| Crystal | Space group | System | Functional | Result |
|---|---|---|---|---|
| Cd₁₆ThGe₁₅As₃₂ | P4̄, tetragonal | - | HSEsol | net magnetic moment 0.0 μB per atom |
| VO₄BFH | P1̄, triclinic | - | r²SCAN+U+rVV10 | shear modulus 22 GPa; Young's modulus 51 GPa |
| Zn₃Ni₂Y | P6/mmm, hexagonal | (112̄1)-oriented surface, NSP calculation | GGA-PBEsol | surface energy 1.6 J/m² |
| SnCsSe₂S | P1̄, triclinic | (11̄1)-oriented surface | r²SCAN+rVV10 | surface energy 0.3 J/m² |